First-principles data

Within RPBE, Bi diffusion along the Rh(111)/Al-terminated α-Al2O3(0001) coincidence interface (3:1 surface unit cells, twist angle 30°, in-plane strain in Al2O3 of -2.2% and -2.2%) (remark: the same calculation in r2SCAN missed its lab check; an idealized interface; the cell's two interfaces act on each other across the thin layer) is found to have a Bi_Rh–V_Rh pair migration barrier along [-101] of 1.87 eV and a Bi_Rh–V_Rh pair migration barrier along [1-21] of 1.87 eV.